DFT results

According to DFT-r2SCAN, the point defect Pd_Ga in alpha-Ga₂O₃ [R3̄c] has a Q_Bader(Pd), q = +1 of 1.51 e, a Q_Bader(Pd), q = 0 of 1.28 e and a Q_Bader(Pd), q = -1 of 1.03 e.
According to DFT-r2SCAN, the point defect Pd_Si in 4H-SiC (site 2b, first coordination shell 4 × C, average site–C distance 1.89 Å) has a Q_Bader(Pd), q = +2 of 0.51 e, a Q_Bader(Pd), q = +1 of 0.47 e, a Q_Bader(Pd), q = 0 of 0.41 e, a Q_Bader(Pd), q = -1 of 0.35 e and a Q_Bader(Pd), q = -2 of 0.25 e.
At the DFT-r2SCAN level, the point defect Pd_Si in alpha-Si₃N₄ (6c Wyckoff site, 4 N neighbors, mean distance 1.74 Å) (remark: this charge state isn't settled) shows a Q_Bader(Pd), q = 0 of 1.06 e, a Q_Bader(Pd), q = -1 of 0.91 e and a Q_Bader(Pd), q = -2 of 0.73 e.
At the r²SCAN+rVV10 level, a top Pd atom (originally bonded to 4 Cl) on (110)-oriented α-PdCl₂ (in-plane supercell area: 1.55 nm2) shows a Bader partial charge on the palladium atom of 0.69 e and a shortest bond length between the Pd atom and the surface of 2.31 Å.
At the DFT-r2SCAN level, Pd on Y's site in cubic Y2O3 [Ia-3] (on the 8a site with 6 O neighbours at a mean 2.28 Å) shows a Q_Bader(Pd), q = +1 of 1.46 e, a Q_Bader(Pd), q = 0 of 1.22 e, a Q_Bader(Pd), q = -1 of 0.99 e, a Q_Bader(Pd), q = -2 of 0.53 e and a Q_Bader(Pd), q = -3 of -0.08 e.